The reaction La-O + HBr → La-Br + H-O of one molecule with one La-O bond in La2O3 in the amorphous state (at one 2.36 Å bond picked for a low product, with the attacked La bonded to 6 O, and the leaving O to 3 La at angles of 105° and 114° to the bond, before the molecule comes) was studied in r2SCAN+rVV10 (remark: a learned potential made the glass), where its q_Bader(attacked La) equals 2.12 e and its Bader effective charge of the departing O atom equals -1.36 e.